formula & theory & result \\
\hline
interface between MoSi$_{2}$ and BeTe(001) & r²SCAN & interfacial energy σ 2.32 J/m2 \\
interface between W and Ga$_{2}$AsSb(110) & r²SCAN & interfacial energy σ 1.96 J/m2 \\
interface between IrSi and InGaAs$_{2}$(001) & r²SCAN & interfacial energy σ 1.29 J/m2 \\
cobalt–copper interface & r²SCAN & interfacial energy γ 0.438 J/m2; work of separation W$_{sep}$ 3.53 J/m2 \\
interface between Sb and AlSb(001) & r²SCAN & interfacial energy σ 0.610 J/m2 \\
interface between K and ZnTe(001) & r²SCAN & interfacial energy σ -1.59 J/m2 \\
ZrSi2 on GaAs(001) & r²SCAN & interfacial energy σ 0.263 J/m2 \\
Hf on InGaAs2(001) & r²SCAN & interfacial energy σ -0.767 J/m2 \\
interface between Mo and BAs(001) & r²SCAN & interfacial energy σ 1.50 J/m2 \\
interface between RuO$_{2}$ and SiGe(001) & r²SCAN & interfacial energy σ -3.57 J/m2 \\
interface between Tb and In$_{2}$AsP(001) & r²SCAN & interfacial energy σ -3.70 J/m2 \\
interface between Ir and ZnTe(001) & r²SCAN & interfacial energy σ 1.23 J/m2 \\
interface between ZrSi$_{2}$ and InAs(110) & r²SCAN & interfacial energy σ 0.109 J/m2 \\
interface between In and InGaAs$_{2}$(110) & r²SCAN & interfacial energy σ 0.346 J/m2 \\
interface between TiSi$_{2}$ and CdSe(000$\bar{1}$) & r²SCAN & interfacial energy σ 0.757 J/m2 \\
interface between HfN and CdZnTe$_{2}$(001) & r²SCAN & interfacial energy σ 0.658 J/m2 \\
interface between Er$_{5}$Si$_{3}$ and Si(111) & r²SCAN & interfacial energy σ 0.700 J/m2 \\
interface between YSb and AlGaSb$_{2}$(110) & r²SCAN & interfacial energy σ 0.622 J/m2 \\
Mo on SiGe(001) & r²SCAN & interfacial energy σ 1.03 J/m2 \\
Zr5Si3 on GaP(110) & r²SCAN & interfacial energy σ 0.0704 J/m2 \\
interface between Ho and AlP(001) & r²SCAN & interfacial energy σ -2.40 J/m2 \\
Pd on SiGe(110) & r²SCAN & interfacial energy σ -3.29 J/m2 \\
interface between VGe$_{2}$ and Si(001) & r²SCAN & interfacial energy σ 1.09 J/m2 \\